First-principles data

BN (space group P6$_3$mc, hexagonal), wurtzite structure, in shear on (0001) along [2-1-10], other stresses relaxed; r²SCAN; length of the most stretched B–N bond at 17.5% shear strain: 1.611 Å; length of the most stretched B–N bond at 21% shear strain: 1.627 Å; length of the most stretched B–N bond at 24.5% shear strain: 1.648 Å; length of the most stretched B–N bond at 28% shear strain: 1.697 Å; length of the most stretched B–N bond at 28.4% shear strain: 1.712 Å